CaZrSi2O7 [C2], electrons by r2SCAN + spin-orbit coupling -> thermoelectric power (TEP) at 600 K with doping of 1e+18 per cubic centimetre -763 μV/K, thermoelectric power (TEP) at 600 K with doping of 1e+19 per cubic centimetre -565 μV/K, thermoelectric power (TEP) at 600 K with doping of 1e+20 per cubic centimetre -367 μV/K, thermoelectric power (TEP) at 600 K with doping of 1e+21 per cubic centimetre -177 μV/K
MgZn2TeO6 [C2/c], electrons by HSE06 + spin-orbit coupling -> thermoelectric power (TEP) at 600 K with doping of 1e+18 per cubic centimetre -443 μV/K, thermoelectric power (TEP) at 600 K with doping of 1e+19 per cubic centimetre -250 μV/K, thermoelectric power (TEP) at 600 K with doping of 1e+20 per cubic centimetre -91 μV/K
Hg2Cr2O8·H2O [C2/c], electrons by HSE06 + spin-orbit coupling -> thermoelectric power (TEP) at 600 K with doping of 1e+18 per cubic centimetre -764 μV/K, thermoelectric power (TEP) at 600 K with doping of 1e+19 per cubic centimetre -565 μV/K, thermoelectric power (TEP) at 600 K with doping of 1e+20 per cubic centimetre -366 μV/K, thermoelectric power (TEP) at 600 K with doping of 1e+21 per cubic centimetre -166 μV/K
ZnGaON [Pca2_1], electrons by r2SCAN + spin-orbit coupling -> thermoelectric power (TEP) at 600 K with doping of 1e+18 per cubic centimetre -374 μV/K, thermoelectric power (TEP) at 600 K with doping of 1e+19 per cubic centimetre -187 μV/K, thermoelectric power (TEP) at 600 K with doping of 1e+20 per cubic centimetre -60 μV/K